Computed values

compound	space group	theory	volume [Å³/atom]
LaMgFeSnO6	Pc	r²SCAN+U	11.8